Calculated properties

When GeSeS [I212121] is calculated with G₀W₀@r2SCAN, the computed E_g^G₀W₀ is 3.16 eV.